DFT results

formula; symmetry; system; method; remark; result
insertion reaction PtCl2(CO)2 + SiH2 → Pt(SiH2Cl)Cl(CO)2 in the gas phase; -; -; ωB97X-D3(BJ); -; "S(products) − S(reactants) at 298 K and 1 bar -150.4 J/(mol K); ΔZPVE from reactants to products 15.8 kJ/mol"
gas-phase reaction SbH2(iBu) → SbH3 + Me2C=CH2; -; -; r2SCAN-D4//PBE0-D3(BJ); not checked against measurements; ΔH‡_298K for a single step 212.2 kJ/mol
the gas-phase dissociative ionization e⁻ + Al(OiPr)2 → Al(OiPr)⁺ + OiPr + 2 e⁻; -; -; CCSD(T)//ωB97X-D3(BJ); not checked against measurements; thermochemical reaction threshold ΔE(0 K) 11.42 eV
amorphous In-Ga-Zn oxide (In:Ga:Zn = 1:3:2); -; "Ga atom (bonded to 4 O; 3.74 Å from the defect) (the lower in coupling of 2 such) at an O vacancy (charge 0; the missing O was bonded to 3 Ga; nearest metals Ga at 1.4 Å, Ga at 1.7 Å, Ga at 2.1 Å, Ga at 3.5 Å and Ga at 3.5 Å)"; HSE06 on r2SCAN geometries; "such values missed their lab check; a learned potential made the glass; the sign means little, as η is near 1"; nuclear quadrupole coupling constant C_Q of ⁷¹Ga -22.1 MHz
SiH2Cl2 adsorbed on Ni/Si-terminated NiSi(111) precovered with 0.6 iPr-dad per nm²; -; 1.54 nm² cell, iPr-dad: 1,4-diisopropyl-1,4-diazabutadiene; RPBE//rev-vdW-DF2; "the same calculation in rev-vdW-DF2 missed its lab check on clean surfaces; the clean surface's cell may differ in width"; adsorption energy difference from the bare surface (positive if weaker) -0.09 eV
amorphous SiO2 with 4.1 OH groups/nm²; -; "N atom (in C4H12N2Sn; bonded to 2 C and Sn) of the adsorbed product of the step O-H* + O-Sn(NMe2)3* → (O)2Sn(NMe2)2* + HNMe2 (earlier: Sn(NMe2)4 binds at O-H and loses NMe2 as HNMe2), areal coverage of 0.69 per square nanometer"; PBEsol ΔSCF on r2SCAN+rVV10 geometries; "its lab check passed, but had no case like this; one small patch, and a learned potential made the glass; the surface is metastable, as it has a lower form; the product may have lower forms"; N 1s XPS peak position on a binding-energy scale zeroed at the adsorbate-free surface's vacuum level and calibrated with one measured line 404.45 eV
dissociative electron attachment to gas-phase CoCl(CO)3 yielding Cl⁻ and Co(CO)3; -; -; r2SCAN-D4//ωB97X-D3(BJ); "not checked against measurements; a ground state's spin is unsure"; thermochemical reaction threshold ΔE(0 K) -0.20 eV
NiAl; Pm-3m; free-standing 1.07 nm thick (111) film, 13 atomic layers, both faces Al-terminated, 300 K, current along [10-1]; RPBE on rescaled r2SCAN geometries; not checked against measurements; "width-normalized ballistic conductance 9.89 G₀/nm; ballistic conductance per unit cross-sectional area 0.701 ×10¹⁵ S/m²; Sharvin conductance per unit area relative to the bulk value 0.703; relative conductivity σ/σ_bulk (constant-τ approximation, same τ for both) 0.712"
bare Ru(0001) slab; -; "reaction Ru(dmpd)2 → C14H21Ru* + H* (by C-H scission; Ru(dmpd)2 = bis(2,4-dimethylpentadienyl)ruthenium) at a full inhibitor layer of acetic acid (bound by AcOH → C2H3O2* + ½ H2; 7.6 per nm²), less one molecule per cell,, 1.57 nm² supercell"; r2SCAN+rVV10; -; "d(C–H) of the reacting pair at the TS 1.82 Å; d(H–Ru) of the reacting pair at the TS 1.90 Å; d(C–Ru) of the reacting pair at the TS 3.18 Å"
the gas-phase reaction Al(CH3CH(CH3)O)(CH3)2 + SiH3NHSiH3 → Al(CH3CH(CH3)O)(N(SiH3)2)(CH3) + CH4; -; "second reactant: a molecular model of an imide bridge; surface modeled: silicon nitride"; ωB97M-V//ωB97X-D3(BJ); not checked against measurements; activation enthalpy at 298 K relative to the separated reactants on the singlet surface 17.9 kJ/mol
silicon vacancy on the silicon-terminated (110) face of HfSi in the FeB structure; -; topmost atoms moved to the most favorable positions found, as-cut periodicity retained; RPBE; "not checked against measurements; uses lower magnetic states in which it wasn't relaxed"; effective energy of formation at 300 °C with respect to the bulk stoichiometric crystal 0.36 eV
fluorinated (0001)-oriented alpha-phase Al2O3, fluorine areal density 15.3×10¹⁴ cm⁻²; -; "ligand transfer F* + BCl3 → Cl* + BFCl2, which hands Cl to a top Al atom (originally bonded to 3 O and 3 F; already with 2 Cl in place of as many F), 1.37 nm² surface cell"; r2SCAN+rVV10; "this method missed its lab check on barriers; a lower path may exist; a surface atom is also pulled from its site"; "activation energy from the adsorbed state 2.07 eV; ΔETS (relative to the separated reactants) 1.74 eV; Ea,rev (from the adsorbed products) 0.54 eV; effective barrier including desorption, defined as the largest rise from any state to a later state 2.07 eV"